Computed values

When Na2 O6 S1 Si1 [R3] is calculated with r2SCAN, the calculated energy gap is 4.92 eV.

When Bi3 Cd2 Cs1 Mg2 [P4mm] is calculated with M05-2X, the calculated energy gap is 2.83 eV.

When Al1 Co1 Hf4 [I422] is calculated with HSE06, the calculated energy gap is 0.00 eV.

When Ba3 Cl2 I1 P3 Sr3 [Cm] (-1.2% equibiaxial strain in (001)) is calculated with HSE06, the calculated energy gap is 2.10 eV.

When Pb3 S1 Te2 [C2/m] is calculated with HSE06, the calculated energy gap is 0.99 eV.

When alpha-quartz SiO2 (under 4.5 GPa) is calculated with HSE06, the calculated energy gap is 8.05 eV. In experiments on SiO2 (quartz, P3121) at ambient pressure, the band gap is 9.0 eV (approximate).

When La1 Mo2 N6 Y1 [Pm] (uniaxial strain ∥ [001]: +2.4%) is calculated with HSE06, the calculated energy gap is 2.18 eV.

When WO2 [Fm-3m] (at 10 GPa) is calculated with MS2, the calculated energy gap is 0.00 eV.

We ran HSE06 on InAl3P3As [P3m1] and found that its calculated energy gap is 2.12 eV.

When double perovskite Ba2ZnWO6 (+3.6% equibiaxial strain in (110)) is calculated with BEEF-vdW, the calculated energy gap is 2.88 eV.

When Ge4 Hf1 Mo1 Ni2 [P4mm] is calculated with PBEsol, the calculated energy gap is 0.00 eV.

We ran WC on Al1 Ga1 S2 Se1 [Cm] (uniaxial strain ∥ [010]: +2.4%) and found that its calculated energy gap is 1.72 eV.

When ordered CuGaSe1.5Te0.5 [C2] (under +1.2% shear between [100] and [010]) is calculated with LDA (remark: doubtful: the gap is so narrow that the bands may be crossed or inverted), the calculated energy gap is 0.05 eV.

We ran r2SCAN+SOC on Ga1 In2 Zr3 [P4/mmm] and found that its calculated energy gap is 0.00 eV.

When Li3 Zn1 [Pm-3m] is calculated with LDA, the calculated energy gap is 0.00 eV.

We ran PBEsol on Bi1 Br6 Li2 Na1 [R-3] and found that its calculated energy gap is 3.29 eV.